{"compound": "Be(BF4)2", "space_group": "I-42d", "method": "G0W0@r2SCAN, before the exciton", "calculated G0W0 band gap without excitonic effects [eV]": 14.52}
{"compound": "BaS4O13", "space_group": "C2/c", "method": "G0W0@r2SCAN, before the exciton", "calculated G0W0 band gap without excitonic effects [eV]": 9.09}
{"compound": "B2 cesium chloride", "method": "G0W0@r2SCAN, before the exciton", "calculated G0W0 band gap without excitonic effects [eV]": 8.40}
{"compound": "Li3Ga2AlO6", "space_group": "C2/m", "method": "G0W0@r2SCAN, before the exciton", "calculated G0W0 band gap without excitonic effects [eV]": 7.59}
{"compound": "CsCl-type cesium bromide", "method": "G0W0@r2SCAN, before the exciton", "calculated G0W0 band gap without excitonic effects [eV]": 7.39}
{"compound": "Y2O2BrCl", "space_group": "R3m", "method": "G0W0@r2SCAN, before the exciton", "calculated G0W0 band gap without excitonic effects [eV]": 6.27}
{"compound": "Ga5Al(BO3)6", "space_group": "P-3", "method": "G0W0@r2SCAN, before the exciton", "calculated G0W0 band gap without excitonic effects [eV]": 7.48}
{"compound": "ordered In0.5Al0.5Cl2", "space_group": "P21/c", "method": "G0W0@r2SCAN, before the exciton", "calculated G0W0 band gap without excitonic effects [eV]": 6.48}
{"compound": "calcium sulfate (CaSO4)", "space_group": "I41/amd", "method": "G0W0@r2SCAN, before the exciton", "calculated G0W0 band gap without excitonic effects [eV]": 9.78}
{"compound": "Ruddlesden-Popper barium orthostannate", "space_group": "I4/mmm", "method": "G0W0@r2SCAN, before the exciton", "calculated G0W0 band gap without excitonic effects [eV]": 4.80}
{"compound": "CsNa2BO3", "space_group": "Pmmn", "method": "G0W0@r2SCAN, before the exciton", "calculated G0W0 band gap without excitonic effects [eV]": 6.64}
{"compound": "magnesium alanate (MgAl2H8)", "space_group": "C2/m", "method": "G0W0@r2SCAN, before the exciton", "calculated G0W0 band gap without excitonic effects [eV]": 5.63}
{"compound": "CdInCl3", "space_group": "Pnma", "method": "G0W0@r2SCAN, before the exciton", "calculated G0W0 band gap without excitonic effects [eV]": 3.99}
{"compound": "LuInN2", "space_group": "R-3m", "method": "G0W0@r2SCAN, before the exciton", "calculated G0W0 band gap without excitonic effects [eV]": 2.44}
{"compound": "MgH(BH4)", "space_group": "I212121", "method": "G0W0@r2SCAN, before the exciton", "calculated G0W0 band gap without excitonic effects [eV]": 7.17}
{"compound": "lithium metaphosphate (LiPO3)", "space_group": "Cc", "method": "G0W0@r2SCAN, before the exciton", "calculated G0W0 band gap without excitonic effects [eV]": 9.81}